First-principles data

| formula | space group | system | method | remark | result | expt. |
|---|---|---|---|---|---|---|
| Ta₂O₅ (tantalum(V) oxide) | Cmmm | F atom occupying an O lattice site (site 2 of 3), 20% F-doped | SCAN | - | M_tot per cell 0.920 μB; largest local magnetic moment (spin contribution) 0.583 μB | - |
| HfTi2N3 | I4/mmm | Zr substituting for Hf, 1 in 5 | GGA-PBEsol | - | cell parameter a 3.064 angstrom; unit cell dimension c 12.98 angstrom; mean dopant-site bond length (CN = 6) 2.194 angstrom; relative change in mean atomic volume 0.334 % | - |
| YCo5 | P6/mmm | - | GGA-PBEsol | - | E_form -0.08 eV atom⁻¹ | - |
| rhombohedral molybdenum(IV) sulfide | - | atomically thin sheet, layer count 1 | LDA | - | cleavage energy E_cl 0.28 J/m^2 | - |
| ordered SbIn₀.₅Ga₀.₅Se₂Te | Cm | - | r2SCAN+rVV10 | doubtful | near-Fermi-level density of states (DOS, window half-width ≈ 0.4 eV) 0.239 states/eV per atom | - |
| FeAlF₅ | Immm | (100) surface plane, 7.2 Å thick layer | GGA-PBEsol | - | CBM depth below vacuum 4.39 eV | - |
| ordered Ta₀.₅Nb₀.₅Ru | P4/mmm | Zr atom occupying a Ta lattice site, 1/8 substitution | PET-MAD-S 1.6 (machine-learned potential) | - | substitution energy -0.35 eV | - |
| IrPtGe₂ | Pmn2₁ | - | LDA | - | E_form -0.47 eV atom⁻¹ | - |
| cubic SrF2 | Fm-3m | (111) surface, 6.7 Å film | PET-MAD-S 1.6 (machine-learned potential) | - | surface energy per unit area 0.45 J/m^2 | surface energy = 0.42 J/m² (single crystal, (111) face, cleavage) |
| ordered Sn₀.₈Ge₀.₂Se₀.₂Te₀.₈ | R3m | (112̄0) surface plane, 8.7 Å thick layer | HSE06 | - | ionization energy 4.92 eV | - |
| ZrWC₂ | P6̄m2 | (112̄0) surface plane, 6.1 Å thick layer | GGA-PBE | doubtful | near-Fermi-level density of states (DOS, window half-width ≈ 0.2 eV) 0.385 states/eV per atom | - |
| ZrRuN₂ | R3̄m | (112̄0) surface plane, 6.6 Å thick layer | GGA-PBEsol | - | surface energy per unit area 2.94 J/m^2 | - |
| NbReSi | P6̄2m | - | GGA-PBE | - | near-Fermi-level density of states (DOS, window half-width ≈ 0.2 eV) 0.679 states/eV per atom | - |
| CaMgHf₂P₄ | P4/mmm | In atom occupying a Mg lattice site, 1/8 substitution | GGA-PBE | - | near-Fermi-level density of states (DOS, window half-width ≈ 0.4 eV) 0.246 states/eV per atom | - |
| MgFeF4 | Cmmm | - | GGA-PBEsol | - | net magnetic moment μ 0.67 μB per atom | - |
| Zr2SiGe | P21/m | - | PBE+rVV10L | - | near-Fermi-level density of states (DOS, window half-width ≈ 0.4 eV) 0.329 states/eV per atom | - |
| LiAlSi | P4/nmm | (001) surface plane, 19.9 Å thick layer | GGA-PBEsol | - | surface energy per unit area 0.42 J/m^2 | - |
| HfTiN2 | P4/nmm | - | rev-vdW-DF2 | - | near-Fermi-level density of states (DOS, window half-width ≈ 0.2 eV) 0.397 states/eV per atom | - |
| Nb₂WMo₂ | Fmm2 | (010) surface plane, 6.8 Å thick layer | GGA-PBEsol | - | near-Fermi-level density of states (DOS, window half-width ≈ 0.2 eV) 1.018 states/eV per atom | - |
| α-quartz SiO2 | P3221 | N substituting for O, 1 in 18 | GGA-PBE | - | cell parameter a 5.031 angstrom; unit cell dimension c 5.527 angstrom; mean dopant-site bond length (CN = 2) 1.711 angstrom; relative change in mean atomic volume 0.669 % | - |
| Ga₅AlP₆ | P3m1 | neutral Ga vacancy defect (site 1 of 5), 48 atoms per supercell | GGA-PBEsol | - | largest local magnetic moment (spin contribution) 0.181 μB | - |
| TaIrSi₂ | Pmn2₁ | (100) surface plane, 8.3 Å thick layer | LDA | - | workfunction 4.95 eV | - |
| Co₂Pd | Immm | (100) surface plane, 6.5 Å thick layer | GGA-PBEsol | - | workfunction 4.49 eV | - |
| Sr4InBi | P4mm | - | SCAN | doubtful | near-Fermi-level density of states (DOS, window half-width ≈ 0.4 eV) 0.700 states/eV per atom | - |